β-Si3N4, neutral Vac(N) defect (site 1 of 2), 28-site supercell | PBE+D3(BJ) | net spin magnetisation per cell: 0.999 Bohr magnetons | largest on-site spin moment: 0.103 Bohr magnetons
iridium antimonide IrSb3 [Im-3, #204], Pb(Sb) defect, site fraction 1/24 | PBEsol (remark: doubtful) | net spin magnetisation per cell: 0.174 Bohr magnetons | largest on-site spin moment: 0.017 Bohr magnetons
BiSbTe3, Sn(Sb) defect in a sheet, site fraction 1/4 | PW91 (remark: doubtful: the moment doesn't fit the electron count, so bands are partly filled on this k-mesh) | net spin magnetisation per cell: 0.772 Bohr magnetons | largest on-site spin moment: 0.102 Bohr magnetons
Li3PO4 [P-43n, #218], Hg(Li) defect, site fraction 1/12 | RPBE | net spin magnetisation per cell: 0.990 Bohr magnetons | largest on-site spin moment: 0.240 Bohr magnetons
indium aluminum nitride InAl5N6 [Cm, #8], neutral Vac(Al) defect (site 2 of 5), 24-site supercell | PBEsol (remark: doubtful) | net spin magnetisation per cell: 2.999 Bohr magnetons
Mg4GeSiO8 [P3m1, #156], neutral Vac(Mg) defect (site 2 of 2), 28-site supercell | PBEsol | net spin magnetisation per cell: 2 Bohr magnetons | largest on-site spin moment: 0.297 Bohr magnetons
C3Si [P-4m2], neutral C vacancy (next to 2 C and 2 Si), under +1% of biaxial strain in the (001) plane, 32-atom cell | PBE+D3 (remark: doubtful: the moment doesn't fit the electron count, so bands are partly filled on this k-mesh) | net spin magnetisation per cell: 1.875 Bohr magnetons | largest on-site spin moment: 0.571 Bohr magnetons
cubic diamond (C), F(C) defect, site fraction 1/32 | RPBE | net spin magnetisation per cell: 1 Bohr magnetons | largest on-site spin moment: 0.200 Bohr magnetons
strontium titanium oxide SrTiO3 [R3m, #160], substitutional vanadium impurity at the Ti site, x_V = 25% | PBEsol (remark: doubtful: the moment doesn't fit the electron count, so bands are partly filled on this k-mesh) | net spin magnetisation per cell: 0.725 Bohr magnetons | largest on-site spin moment: 0.409 Bohr magnetons
orthorhombic MgGeN2, C(N) defect (site 1 of 2), site fraction 1/16 | PBE | net spin magnetisation per cell: 1 Bohr magnetons | largest on-site spin moment: 0.652 Bohr magnetons
scandium indium nitride Sc2InN3 [C2/m, #12], C(N) defect (site 4 of 4), x_C = 8.33% | r2SCAN | net spin magnetisation per cell: 0.998 Bohr magnetons | largest on-site spin moment: 0.267 Bohr magnetons
lanthanum copper indium oxide LaCu2InO4 [P-1, #2], Hg(In) defect, site fraction 1/4 | PW91 | net spin magnetisation per cell: 0.995 Bohr magnetons | largest on-site spin moment: 0.150 Bohr magnetons
Ge5SiN8 [I-4], neutral Ge vacancy (site 1 of 2), 28-atom cell | AM05 | net spin magnetisation per cell: 4 Bohr magnetons | largest on-site spin moment: 0.673 Bohr magnetons
tetragonal perovskite BaTiO3, neutral Vac(Ba) defect, 40-site supercell | PBE (remark: doubtful) | net spin magnetisation per cell: 0.105 Bohr magnetons | largest on-site spin moment: 0.007 Bohr magnetons
Al4PAsSb2 [P1, #1], neutral Vac(Sb) defect (site 2 of 2), 32-site supercell | r2SCAN (remark: doubtful: the moment doesn't fit the electron count, so bands are partly filled on this k-mesh) | net spin magnetisation per cell: 0.666 Bohr magnetons | largest on-site spin moment: 0.053 Bohr magnetons
NaPF6 [R-3, #148], neutral Vac(P) defect, 32-site supercell | PBEsol | net spin magnetisation per cell: 5 Bohr magnetons | largest on-site spin moment: 0.631 Bohr magnetons
SiGe [Cm], neutral Ge vacancy (site 5 of 6), 36-atom cell | revPBE (remark: doubtful) | net spin magnetisation per cell: 0.204 Bohr magnetons | largest on-site spin moment: 0.043 Bohr magnetons
zinc aluminum oxide ZnAl2O4 [Cmcm, #63], Cu(Zn) defect, site fraction 1/6 | PBEsol | net spin magnetisation per cell: 0.998 Bohr magnetons | largest on-site spin moment: 0.589 Bohr magnetons
barium strontium titanium oxide BaSrTi2O6 [R3m, #160], Bi(Ti) defect (site 2 of 2), x_Bi = 12.5% | RPBE (remark: doubtful) | net spin magnetisation per cell: 0.407 Bohr magnetons | largest on-site spin moment: 0.082 Bohr magnetons
magnesium zinc oxide MgZnO2 [R-3m, #166], P(O) defect (next to 3 Mg and 3 Zn), site fraction 1/16 | HSE06 (remark: doubtful) | net spin magnetisation per cell: 1 Bohr magnetons
beta-Ge3N4 [P63/m, #176], C(N) defect (site 2 of 2), x_C = 12.5% | LDA (remark: doubtful) | net spin magnetisation per cell: 0.115 Bohr magnetons | largest on-site spin moment: 0.031 Bohr magnetons
Sn3Ge3Si4 [Cm, #8], neutral Vac(Sn) defect (next to 3 Ge and 1 Si), 30-site supercell | r2SCAN (remark: doubtful: the moment doesn't fit the electron count, so bands are partly filled on this k-mesh) | net spin magnetisation per cell: 0.672 Bohr magnetons | largest on-site spin moment: 0.043 Bohr magnetons
AgCuGa2O4 [P-6m2], neutral Ga vacancy, 32-atom cell | r2SCAN | net spin magnetisation per cell: 3 Bohr magnetons | largest on-site spin moment: 0.296 Bohr magnetons
indium gallium arsenide InGaAs2 [P3m1, #156], neutral As(Ga) defect, 36-site supercell | HSE06 (remark: doubtful) | net spin magnetisation per cell: 0.021 Bohr magnetons